{"compound": "Cu–0.067% Zr with a grain size of 120 nm and Σ5(310) grain boundaries", "method": "Our DFT code (PBE) with saddles", "solute concentration in the grain interior [at%]": 0.000, "energy change upon segregation ΔE_seg [eV]": -1.63}
{"compound": "Cu–0.072% Mg with a grain size of 200 nm and Σ5(310) grain boundaries", "method": "VASP (PBEsol) with Borisov's relation", "solute concentration in the grain interior [at%]": 0.016, "energy change upon segregation ΔE_seg [eV]": -0.882, "log₁₀(τ/h)": 2.74}
{"compound": "Ag–Sb alloy (Sb content: 0.12%, crystallite size: 80 nm, grain boundary type: Σ5(100) twist)", "method": "PBE segregation energy in McLean's isotherm", "solute concentration in the grain interior [at%]": 0.120}
{"compound": "Cu–0.105% Zr with a grain size of 120 nm and Σ5(310) grain boundaries", "method": "PBE segregation energy in McLean's isotherm", "solute concentration in the grain interior [at%]": 0.009}
{"compound": "Cu with 0.225% Ti, 30 nm grains and Σ5(310) boundaries", "method": "PBE segregation energy in McLean's isotherm", "solute concentration in the grain interior [at%]": 0.000}
{"compound": "Al with 0.3% Mn, 200 nm grains and Σ5(310) boundaries", "method": "VASP (PBEsol) with Borisov's relation", "solute concentration in the grain interior [at%]": 0.292, "energy change upon segregation ΔE_seg [eV]": -0.224, "log₁₀(τ/h)": -2.03}
{"compound": "Al–0.1% Y with a grain size of 200 nm and Σ5(310) grain boundaries", "method": "PBE segregation energy in McLean's isotherm", "solute concentration in the grain interior [at%]": 0.036}
{"compound": "Al–0.3% Y with a grain size of 200 nm and Σ5(310) grain boundaries", "method": "PBE segregation energy in McLean's isotherm", "solute concentration in the grain interior [at%]": 0.236}